r2SCAN predicts that hexagonal PdCo3 (space group P-6m2) (at the lattice parameters of Co3Ni) has a total magnetic moment per atom of 1.38 Bohr magnetons per atom.
AM05+U gives monoclinic VBaO3 (space group P21/m) (at the lattice parameters of SrVO3) a total magnetic moment per atom of 0.20 Bohr magnetons per atom.
PBEsol gives Hf3FeRh2 (space group P4/mmm) (+2.4% biaxial strain in the (001) plane) a total magnetic moment per atom of 0.12 Bohr magnetons per atom.
PBEsol+SOC predicts that MnCu5Sb (space group P4/mmm) has a total magnetic moment per atom of 0.58 Bohr magnetons per atom.
r2SCAN predicts that CsMnFeO6 (space group P312) has a total magnetic moment per atom of 0.44 Bohr magnetons per atom.
PBEsol+SOC predicts that orthorhombic Co2IrW (space group Cmcm) (+1.6% biaxial strain parallel to (010)) has a total magnetic moment per atom of 0.15 Bohr magnetons per atom.
LDA+SOC gives tetragonal CoTa (space group P4/mmm) (at the lattice parameters of TaPd) a total magnetic moment per atom of 0.00 Bohr magnetons per atom.
r2SCAN gives rhombohedral SnCr2MnSe6 (space group R3) a total magnetic moment per atom of 1.10 Bohr magnetons per atom.
WC gives orthorhombic SnFe5 (space group Cmmm) (at the lattice parameters of Fe5Ge) a total magnetic moment per atom of 1.73 Bohr magnetons per atom.
BLYP gives tetragonal Pt3Fe2Mo (space group P4/mmm) (-2.4% biaxial strain parallel to (001)) a total magnetic moment per atom of 1.04 Bohr magnetons per atom.
PBEsol predicts that rhombohedral AgRuF6 (space group R-3) (under uniaxial strain of +2.4% in the [0001] direction, other dimensions fixed) has a total magnetic moment per atom of 0.38 Bohr magnetons per atom.
PBEsol gives tetragonal Fe3CrTa4 (space group I4/mmm) (I4/mmm site ordering, fraction of unlike pairs = 42%) a total magnetic moment per atom of 0.21 Bohr magnetons per atom.